Computed values

Crystal  Space group  Case  Functional  Remark  Result
BaCaSe2  P63/mmc  constrained to the BaCaS2 lattice  GGA-PBEsol  -  calculated minimum direct band gap 2.149 eV
Ti3Os  Immm  -  HSE  -  formation enthalpy -0.5 eV/atom
Ni5AuAg2  Fmm2  -  GGA-PBEsol  -  ρ 11.45 g/cm³; mean nearest-neighbour (NN) spacing 2.521 Å; unit cell dimension a 5.248 Å; unit-cell edge length b 8.566 Å; c 9.111 Å; mean separation ⟨d⟩ between gold and its 12 closest neighbors 2.645 Å
SeTe2  P1  +1% biaxial strain in the (001) plane, other dimensions held  HSE06+D3  -  calculated minimum direct band gap 1.226 eV; E_strain 1.051 meV atom⁻¹; mean in-plane stress σ∥ (positive = tensile) 0.562 GPa
Fr2TlInCl6  Fm-3m  -  HLE16  -  hole effective mass mh* harmonically averaged over directions 0.974 mₑ
PdNi2InSb  P3m1  under an applied pressure of 10 GPa  GGA-PBEsol  -  cell volume per atom 15 Å3/atom
PtRh3  Pm-3m  -  HSE12s  -  average DOS within approximately ±0.2 eV of the Fermi level 0.944 states/eV per atom; average Fermi velocity 5.652 10⁵ m/s
CuGeSbTe  R3m  -  GGA-PBEsol  -  bulk elastic modulus 58 GPa
1T-VSe2  P-3m1  -0.8% isotropic strain within the (0001) plane  r2SCAN+D3(BJ)  -  magnetization M 0.4 μB per atom
Cd2SiS4  I-42m  constrained to the Hg2SiS4 lattice  r²SCAN  -  calculated band gap Eg 2.6 eV
LiNbRhGa  F-43m  -  PET-MAD-S 1.6+D3(BJ) (machine-learned potential)  -  modulus of rigidity (Hill average) 66.55 GPa; E_VRH 175.4 GPa; stiffness matrix element C11 202.9 GPa; stiffness matrix element C12 138.9 GPa; stiffness matrix element C44 108.2 GPa; VRH Poisson's ratio 0.318
LaHfAu2Ga2  P-6m2  -  SCAN+rVV10  -  average DOS within approximately ±0.2 eV of the Fermi level 0.637 states/eV per atom
monoclinic wolframite-type CuWO4  P2/c  +1% biaxial strain in the (010) plane  HSE  not the ground state; doubtful: two programs disagree under PBEsol  unit cell dimension a 4.780 Å; unit-cell edge length b 5.464 Å; c 5.137 Å; mean nearest-neighbour (NN) spacing 1.855 Å; minimum first-shell coordination distance d_min of W 1.764 Å; maximum first-shell bond length around tungsten 2.132 Å
BaZn4La  F-43m  -  GGA-PBEsol  -  calculated band gap Eg 0.0 eV
Y4Ir3Pd  P4/mmm  -  HISS  -  cell volume per atom 20 Å3/atom
In2Ga2S5Se  C2  -4.5% uniaxial strain along [100], other dimensions held  r²SCAN  -  calculated band gap Eg 0.8 eV
CuCo3Pt2  P2/m  -  r²SCAN  -  lowest ω_opt(Γ) (< 0 if imaginary) 71.50 cm-1
K2ZrF6  P-31m  -  SevenNet-l3i5 (machine-learned potential)  -  stiffness matrix element C44 17.71 GPa; VRH Poisson's ratio 0.317; longitudinal sound velocity vl (polycrystalline) 4.112 km/s; shear sound speed (polycrystalline) 2.131 km/s; Debye temperature (elastic) 265.5 K
W2CuPt  P4/mmm  -  r²SCAN  doubtful  average DOS within approximately ±0.2 eV of the Fermi level 0.770 states/eV per atom; average Fermi velocity 3.863 10⁵ m/s
Ba2Ta2O7  Imma  +2.4% [001]/[010] shear strain  HSE  -  calculated minimum direct band gap 4.730 eV; E_strain 2.693 meV atom⁻¹; shear stress σs 2.437 GPa
Zr5Zn  P-62m  +1.5% [1-100]/[11-20] shear strain  MACE-MPA-0 (machine-learned potential)  -  lowest ω_opt(Γ) (< 0 if imaginary) 68.57 cm-1
Ca2FeO3  Immm  constrained to the Sr2FeO3 lattice  PET-OMat-S (machine-learned potential)  without LO-TO splitting  highest phonon wavenumber at q = 0 (without LO–TO splitting) 551 cm-1
PbSi4O9  C2  -  r²SCAN  -  unit cell dimension a 7.054 Å; unit-cell edge length b 11.11 Å; c 4.353 Å; ρ 4.942 g/cm³; mean nearest-neighbour (NN) spacing 1.692 Å; conventional-cell β 114.1 deg
Hg7S2Se3Te2  R3m  on the lattice of Cd7S2Se3Te2  GGA-PBEsol  without LO-TO splitting  highest phonon wavenumber at q = 0 (without LO–TO splitting) 261 cm-1
LiCaZnF6  P312  constrained to the LiSrZnF6 lattice  r²SCAN  -  mean nearest-neighbour (NN) spacing 2.015 Å; mean distance between the calcium site and the 6 closest atoms 2.352 Å
ZnMoO4  P2/c  -1.5% uniaxial deformation along [001]  HSE  -  maximum first-shell bond length around oxygen 2.182 Å; average transverse strain 0.770 %
AlB3N4  P-43m  -1.5% uniaxial deformation along [111]  PET-OMAD-S (machine-learned potential)  -  cell volume per atom 7 Å3/atom
Sr3GeO5  P-43m  -  MS1  -  cell volume per atom 17 Å3/atom
D022 TaNi3  I4/mmm  +1.2% isotropic strain within the (100) plane  HSE  without LO-TO splitting  highest phonon wavenumber at q = 0 (without LO–TO splitting) 260 cm-1
SnSi3  Cmcm  -1.5% isotropic strain within the (100) plane  GGA-PBEsol  -  cell volume per atom 23 Å3/atom
ScLaPt2Al2  P-3m1  -  DFT-LDA  -  cell volume per atom 19 Å3/atom
Pb4SnS5  C2/m  -  GGA-PBEsol  -  bulk elastic modulus 59 GPa